{"compound": "In4NP3", "space_group": "No. 25", "system": "neutral phosphorus-on-nitrogen antisite defect, 32-atom cell, μ_i = μ_i(pure element)", "method": "N12", "remark": "doubtful: it includes the strain energy of another functional's geometry", "defect formation enthalpy ΔH_f [eV]": -1.47}
{"compound": "SrZnO2 (strontium zinc oxide)", "space_group": "No. 33", "method": "MACE-MPA-0 (machine-learned potential)", "K_0 [GPa]": 76}
{"compound": "Co2PtAl3", "system": "(110)-oriented slab, roughly 8 angstroms thick, using the ordered phase's crystallographic axes", "method": "DFT (r2SCAN)", "net magnetization [Bohr magnetons per atom]": 0.26}
{"compound": "SrSnS2", "space_group": "No. 31", "system": "(110) surface plane, 11.7-Å-thick slab", "method": "HSE12", "conduction band minimum below the vacuum level [eV]": 2.36}
{"compound": "SrIr2In2", "space_group": "No. 139", "system": "(100) surface plane, 4.5-Å-thick slab", "method": "DFT (r2SCAN)", "remark": "doubtful", "density of states within about 0.2 eV of the Fermi energy [states/eV per atom]": 0.585}
{"compound": "Ti5O", "space_group": "No. 15", "system": "neutral oxygen monovacancy, 36-atom supercell", "method": "DFT (r2SCAN)", "density of states within about 0.4 eV of the Fermi energy [states/eV per atom]": 0.828}
{"compound": "Ru4FeAl5", "space_group": "No. 123", "system": "(110) surface plane, 8.4-Å-thick slab", "method": "DFT (r2SCAN)", "remark": "doubtful", "surface energy [J/m²]": 2.25}
{"compound": "Ag2O3", "space_group": "Fdd2", "method": "DD-PBE0+SOC", "theoretical maximum gap around the Fermi energy [eV]": 1.174, "theoretical occupied-unoccupied gap [eV]": 1.174}
{"compound": "MnNiP", "space_group": "No. 129", "method": "PET-OMat-S (machine-learned potential)", "lowest optical-branch frequency at the BZ center (negative for an imaginary mode) [1/cm]": 140.9}
{"compound": "Sc6SeS5", "space_group": "No. 12", "system": "(010) surface plane, 11.0-Å-thick slab", "method": "DFT (r2SCAN)", "surface energy [J/m²]": 1.12}
{"compound": "MoNi2", "space_group": "I4/mmm", "method": "hybrid DFT (HSE06)", "theoretical energy gap [eV]": 0.00}
{"compound": "SrZn2P2", "space_group": "No. 139", "system": "(101) surface plane, 11.2-Å-thick slab", "method": "DFT (r2SCAN)", "surface energy [J/m²]": 0.68}